Calculated properties

| Formula | Symmetry | System | Functional | Remark | E_surf [J/m²] |
|---|---|---|---|---|---|
| Sc4Te5Se(100) | C2/m | - | r2SCAN+rVV10 | - | 0.40 |
| D019 WIr3(0001) | - | - | GGA-PBEsol | - | 2.96 |
| hexagonal K3Bi(0001) | P63/mmc | - | r2SCAN+rVV10 | - | 0.24 |
| AgSe2(210) | Pa-3 | - | r2SCAN+rVV10 | - | 0.55 |
| anhydrite (CaSO4) | - | (100) surface plane | r2SCAN+rVV10 | - | 0.47 |
| Mo3Pt2N | P4132 | (310) surface | r²SCAN | - | 2.73 |
| Ta2Nb3O12(011) | Pbcn | - | r²SCAN | perhaps lowered by a distortion | 0.71 |
| Ba8La15WO32 | R-3m | (21-31) surface | r²SCAN | perhaps lowered by a distortion | 0.75 |
| Zr5Ge3(11-22) | P63/mcm | - | r²SCAN | - | 1.80 |
| HfWRe(001) | Imma | - | r²SCAN | - | 3.35 |
| Hg2MoO3(SeO3) | Pbcm | (011) surface | r²SCAN | perhaps lowered by a distortion | 0.33 |
| LuAcO3 | Pnma | (101) surface | r²SCAN | - | 1.40 |
| Sb4S3(11-23) | R-3m | - | r2SCAN+D4 | - | 0.44 |
| ThB12(110) | Fm-3m | - | r2SCAN+rVV10 | - | 2.94 |
| ZrTi2N(0001) | P63/mmc | - | r²SCAN | - | 1.94 |
| Cd11Ti(CN2)12(110) | C2/m | - | r²SCAN | - | 0.40 |